HSEsol run on tetragonal CeC2 finished: spin moment per Ce atom = 0.93 Bohr magnetons [experiment: ordered moment = 1.74 μB (tetragonal, for Ce, 4.2 K)]